Calculated properties

Formula; Symmetry; Theory; Temperature coefficient of resistivity at 300 K [% per K]; ρ(77 K) [μΩ cm]; Electrical resistivity ρ at 300 K of a 8 nm wire oriented along the most favourable of the three axes [μΩ cm]; Current-weighted electron mean free path at 300 K [nm]; τ_Drude (300 K) [fs]; Electronic heat conductivity λe at 300 K by the Wiedemann–Franz–Lorenz law [W/(m·K)]
RhPtZn2; Fm-3m; PBEsol with spin–orbit coupling; 0.35; 0.64; 22; 38; 40; 200
Mg2RhAu; P4/mmm; PBEsol with spin–orbit coupling; 0.36; 1.4; 23; 25; 26; 97
Heusler Ru2TiGa; Fm-3m; DFT-r2SCAN; 0.37; 3.2; 37; 4.1; 9.1; 29
Ba3Al2Sn2; Immm; DFT-r2SCAN; 0.35; 18; 71; 5.8; 13; 7.6